Computed values

potassium hydrogen sulfide (KHS) (Cmcm), (100) slab, 9.3 Å film by DFT-HSE06 => distance between the film's outermost nuclei 9.060 Å, shortest distance between two atoms 1.336 Å